formula	system	theory	remark	⁶⁷Zn quadrupole coupling C_Q (eQV_zz/h) [MHz]
amorphous InGaZnO_x (In/Ga/Zn molar ratio 1/2/1)	Zn atom (bonded to 4 O; 2.89 Å from the defect) at an O vacancy (charge 0; the missing O was bonded to 1 In and 2 Ga; nearest metals Ga at 1.5 Å, Ga at 1.6 Å, In at 2.3 Å, Zn at 2.9 Å and Zn at 2.9 Å)	HSE06 on r2SCAN geometries	such values missed their lab check; a learned potential made the glass	17.4